Simulation summary

We ran B3LYP-D4/C-PCM on the second transition state in the aqueous cleavage of the Hf-O bond of Hf(OSiH3)2(OH)-OSiH3 (a cluster model of a silicate of Hf) by H2O2 (keeping its O-O bond) (3 further explicit waters, etchant at 1 mol/L, a path on which the metal first binds the new group; at this point: 2 H transfers) and found that its distance between the central Hf and the leaving O is 2.202 Å and its magnitude of the imaginary vibrational frequency is 656 cm^-1.

When Sn_i in titanium silicon carbide [P6_3/mmc] is calculated with r2SCAN (remark: not checked against measurements; it pushes an atom of Si off its site), the dissolution energy of Sn, referenced to bulk Sn is 1.50 eV.